{"compound": "H2 on clean Ge(100)-p(2×2) with buckled dimers", "system": "coverage 0.78 per nm², intact", "method": "r2SCAN+rVV10", "net Bader charge on the adsorbate [e]": 0.00, "vacuum level shift on adsorption [eV]": -0.05}
{"compound": "NH2N adsorbate on Mo(321)", "method": "rev-vdW-DF2", "net Bader charge on the adsorbate [e]": -0.83, "work function change on adsorption (one adsorbate per 1.11 nm²) [eV]": -0.45, "highest harmonic wavenumber of the adsorbate [cm-1]": 3403}